[DFT-PBE] trigonal Li3LaPAs (P3m1): ΔE_f = -1.03 eV/atom
[hybrid DFT (HSE06)] tetragonal Ba8P4OH2 (I4/mmm): calculated band-gap energy = 1.24 eV
[PBE+D3(BJ)] monoclinic MoSSe (Cm), (100) in-plane biaxial strain of -3.6% (remark: doubtful): electron band mass = 0.43 m0
[MACE-MPA-0 (machine-learned potential)] trigonal ordered MoS1.5Se0.25Te0.25 (P3m1) (remark: doubtful: it includes the strain energy of another functional's geometry): ΔE_f = -0.71 eV/atom
[optB88-vdW] In4PSb3 (Pmm2), +3.6% uniaxial strain along [001], other dimensions held: calculated band-gap energy = 0.00 eV
[DFT (r2SCAN)] TiF3, sheet, +2% biaxial strain in its plane: net spin moment = 0.25 Bohr magnetons per atom
[DFT-PBEsol] orthorhombic BaCo2CO (Fmmm) (remark: doubtful: it includes the strain energy of another functional's geometry): ΔE_f = -0.44 eV/atom
[GFN1-xTB (tight binding)] trigonal indium gallium phosphide InGa2P3 (P3m1), (0001) in-plane biaxial strain of +0.5%: atomic volume = 23.6 Å3/atom
[PET-OMAD-S+D3(BJ) (machine-learned potential)] rhombohedral ZnGeN2 (R3m): ΔE_f = -0.21 eV/atom
[MACE-MPA-0 (machine-learned potential)] hafnium vanadium selenide Hf2VSe6, 2D slab, -2.4% equibiaxial in-plane strain: strain energy E_s = 9.876 meV atom⁻¹, mean normal membrane stress (tension positive) = -1.801 N/m
[PBE+D3(BJ)] tetragonal HgFI (P-4m2): harmonic average of the effective mass of holes over crystal directions = 1.164 m0
[DFT (LDA)] rhombohedral ordered Ga0.6Al0.4P (R3m), in the Ga3Al2As5 lattice: calculated band-gap energy = 1.08 eV
[DFT-PBEsol] cubic lithium niobium sulfide Li3NbS4 (P-43m): ΔE_f = -1.13 eV/atom
[PBE+rVV10L] AlB2N3 (Fmm2) (remark: doubtful: it includes the strain energy of another functional's geometry): ΔE_f = -0.94 eV/atom
[SevenNet-0 (machine-learned potential)] orthorhombic NbOSe (Cmmm): atomic volume = 16.9 Å3/atom
[DFT-PBEsol] tetragonal Co-Pt-Sn compound CoPtSn4 (P4/mmm): ΔE_f = -0.31 eV/atom